First-principles data

- BaAuZnIn [R3m], (11-20) surface, 11.4 Å film: LDA work function φ 2.8 eV